Simulation summary

crystal  space group  functional  intraband plasma frequency [eV]  Fermi-surface rms average of v_F [×10⁵ m/s]  ρ·λ [×10⁻¹⁶ Ω m²]  lowest Drude plasma frequency [eV]  plasma frequency along the direction where it is highest [eV]  ρλ product along the best axis [×10⁻¹⁶ Ω m²]
C10H4AgN2S8  No. 58  r²SCAN+rVV10  0.81  2.28  169  0.12  1.38  58.6